MgZnSe2 (P3m1), (11-20) surface, 8.3 Å film | PW91 (remark: doubtful: it includes the strain energy of another functional's geometry) | E_surf: 0.37 J m⁻²
CoNiAl2 (P21), (100) surface, 4.6 Å film | PBEsol | E_surf: 2.08 J m⁻²
indium (I4/mmm), (101) slab, 16.2 Å thick film | PBE | E_surf: 0.34 J m⁻² [experiment: In (I4/mmm): mean surface energy = 0.63 J/m² (generally measured just below melting point)]
titanium diantimonide (I4/mcm), (101) slab, 4.3 Å thick film | LDA (remark: doubtful: it includes the strain energy of another functional's geometry) | E_surf: 1.21 J m⁻²
B1 scandium nitride, (001) slab, 4.5 Å thick film | PET-OMAD-S (machine-learned potential) | E_surf: 1.33 J m⁻²
Pt-Ni compound PtNi₆ (C2/m), (100) slab, 15.0 Å thick film | PBEsol | E_surf: 2.70 J m⁻²
cadmium arsenide (CdAs) (Pbca), (010) slab, 11.7 Å thick film | PW91 (remark: doubtful: it includes the strain energy of another functional's geometry) | E_surf: 0.45 J m⁻²
Co-Pd-Ni compound CoPd₂Ni (Pmm2), (110) slab, 4.3 Å thick film | WC (remark: doubtful: it includes the strain energy of another functional's geometry) | E_surf: 2.01 J m⁻²